First-principles data

Calculations on an Al–Al defect pair (Al<sub>Y</sub>–Al<sub>Y</sub>) in cubic yttrium sesquioxide (in its lowest form at each charge) with DFT-HSE06 (remark: not checked against measurements) yield a lowest principal value of the elastic dipole (positive if it expands the crystal) (charge 0) of -30.9 eV, a middle principal value of the elastic dipole (positive if it expands the crystal) (charge 0) of -24.9 eV and a highest principal value of the elastic dipole (positive if it expands the crystal) (charge 0) of -14.8 eV. With HSE06 on r²SCAN geometries, we obtain for a Ga atom (bonded to 4 O; 3.66 Å from the defect) at an O vacancy (charge 0; the missing O was bonded to 2 Ga and 2 Zn; nearest metals Zn at 2.1 Å, Ga at 2.2 Å, Ga at 2.2 Å, Zn at 2.3 Å and Ga at 3.5 Å) in a-GaZnO (Ga:Zn = 2:1) (remark: such values missed their lab check; a learned potential made the glass) a quadrupole coupling C_Q of ⁷¹Ga of -15.3 MHz. With r²SCAN with a full core hole, we obtain for an O atom (neighbours Zn at 1.93 Å (which has 5 O), In at 2.13 Å (5 O), In at 2.23 Å (6 O), In at 2.61 Å (6 O)) in amorphous In-Ga-Zn oxide (In:Ga:Zn = 2:2:1) (defect-free, quenched sample 8, 1 eV broadening, energy scale calibrated to ZnO's measured peak) (remark: not checked against measurements; a learned potential made the glass) a peak cross-section of the O K-edge absorption (1st of 5 peaks) of 0.84 Mb, a peak cross-section of the O K-edge absorption (2nd of 5 peaks) of 0.80 Mb, a peak cross-section of the O K-edge absorption (3rd of 5 peaks) of 0.74 Mb, a peak cross-section of the O K-edge absorption (4th of 5 peaks) of 0.52 Mb and a peak cross-section of the O K-edge absorption (5th of 5 peaks) of 0.41 Mb. Calculations on an interstitial O atom in monoclinic diarsenic triselenide (P2<sub>1</sub>/c, No. 14) with DD-RSH-CAM (remark: a lower state may be missing; the guest may have taken a host atom's site; this method missed its lab check) yield a highest stable charge of 2 e.